Calculated properties

According to r2SCAN+rVV10//rev-vdW-DF2, the reaction Ru(hfac)2(CO)2* → Ru(hfac)(CO)2* + hfac* on Ru(0001) precovered with 3.8 NH per nm² (1.59 nm² cell, hfac: hexafluoroacetylacetonate) (remark: the same calculation in rev-vdW-DF2 missed its lab check on clean surfaces' barriers; any barrier to entering the layer is left out; DFT didn't follow the whole path) has an energy of the activated complex relative to the reactant in the gas phase of -2.90 eV.

At the r2SCAN+rVV10 level, germanium (100)-(2×1) with a single hydrogen on each dimer atom, after 0.8 H per nm² are replaced by chlorine (1.28 nm² cell) shows a pre-modification mean Bader charge of surface Ge that becomes bonded to 1 added Cl of 0.31 e, an average Bader charge on surface Ge atoms with 1 added Cl, after surface modification of 0.46 e, a mean d(Ge–Ge) of intact back bonds, pre-modification, surface Ge receiving 1 added Cl of 2.463 Å and a post-modification average Ge–Ge back-bond distance (unbroken bonds) at surface Ge sites with 1 added Cl of 2.468 Å.

According to ωB97X-D3(BJ), the activated complex in the gas-phase protolytic reaction between WCl6 and PH3 that yields W(PH2)Cl5 and HCl (singlet path) has a r_H–Cl (forming bond) of 1.42 Å and a H–Cl Mayer bond order (forming bond) of 0.65.

At the rev-vdW-DF2 level, SiH2I2* → SiHI2* + H* on CoSi(100) (Co/Si-terminated) with 2.6 nm⁻² of preadsorbed acetylacetonate (1.56 nm² cell, acac: acetylacetonate) (remark: this method missed its lab check on clean surfaces' barriers; it may split as it lands) shows an Ea from the adsorbed reactant of 0.18 eV.

According to PBEsol ΔSCF on r2SCAN+rVV10 geometries, a Cl atom (bonded to Sn, and to Hf of the surface) of intact adsorbed SnCl4 on amorphous HfO2 with 6.7 OH groups/nm² (coverage 0.84 per nm²) (remark: not checked against measurements; one small patch, and a learned potential made the glass) has an EB(Cl 2p3/2) − EB(Cl 2p3/2, Cl bonded to Sn in SnCl4 gas) of -3.08 eV.

At the HSE06 hybrid DFT level, the Ca(In) defect in ordered In0.5Al0.5P (P-4m2, No. 115) shows a shortest Ca–P bond length, q = 0 of 2.70 Å, a calcium displacement from the lattice site in the 0 charge state of 0.23 Å, a shortest Ca–P bond length, q = -1 of 2.68 Å and a calcium displacement from the lattice site in the -1 charge state of 0.01 Å.

At the HSE06 on r2SCAN geometries level, F-43m BAs with [Si_As] = 2.3×10²¹ cm⁻³ (6.25% of As sites) (periodic array of neutral dopants, at the undoped r2SCAN lattice, no spin-orbit coupling) (remark: this method missed its lab check) shows a rigid-band optical mass of the undoped host at the same hole density of 0.380 m_e and an unscreened ħω_p (undoped host, rigid bands, same hole concentration) of 2.88 eV.

At the r2SCAN meta-GGA level, an In atom (bonded to 6 O; 3.67 Å from the defect) at an O vacancy holding two H (charge 0; as two H on metals; the missing O was bonded to 1 In and 2 Ga; nearest metals In at 1.9 Å, Ga at 2.0 Å, Ga at 2.5 Å, Ga at 3.2 Å and Ga at 3.6 Å) in amorphous In-Ga-Zn oxide (In:Ga:Zn = 2:3:1) (remark: not checked against measurements; a learned potential made the glass; includes a lasting rearrangement of the glass; with the core hole its sign may differ) shows an initial-state In 1s core-level shift (CLS) from the mean In binding energy in the defect-free film of 0.23 eV and a defect-induced initial-state shift in the In 1s binding energy of the same atom of -0.44 eV.